Calculated properties

We ran r2SCAN with spin–orbit coupling on ordered Cs₁.₅Rb₀.₅MnCl₄ [P3̄m1] and found that its orbital moments (spins along c, Mn) is 0.004 μB and its orbital moments (spins along a, Mn) is 0.005 μB.

When Rh₂VGe [Pmmn] is calculated with r2SCAN with spin–orbit coupling, the orbital moments (spins along [1 0.69 0], V) is 0.007 μB.

We ran r2SCAN with spin–orbit coupling on Sc₅Co₂Te [I4/mcm] and found that its orbital moments (spins along a, Co) is 0.037 μB.

When TiFe₂B₄ [Immm] is calculated with r2SCAN with spin–orbit coupling, the orbital moments (spins along b, Ti) is 0.012 μB, the orbital moments (spins along b, Fe) is 0.049 μB and the orbital moments (spins along a, Fe) is 0.035 μB.